We ran PBE on TiSiTe2 (space group Pmm2) (at a pressure of 4.5 GPa) and found that its calculated band gap is 0.00 eV.